Simulation summary

Compound; System; Theory; Remark; Result
(CH₃)₂NNH₂(ads) → CH₃N(CH₂)NH₂(ads) + H(ads) on acetylacetonate-covered Rh(111) (1.9 ligands/nm²); 1.57 nm² cell, acac: acetylacetonate; r2SCAN+rVV10//rev-vdW-DF2; "the same calculation in rev-vdW-DF2 missed its lab check on clean surfaces' barriers; the barrier may be too high, as the path starts above the reactants' lowest state; the slab's lower magnetic state isn't used"; activation barrier from the adsorbed reactant 0.84 eV
the reaction HCOOH* → HCOO* + H* on Ru(10-15) precovered with 1.8 (Cp) per nm²; 1.69 nm² cell; r2SCAN+rVV10//rev-vdW-DF2; the same calculation in rev-vdW-DF2 missed its lab check on clean surfaces' barriers; "activation barrier from the adsorbed reactant 0.39 eV; reverse activation barrier from the separately adsorbed products 2.04 eV"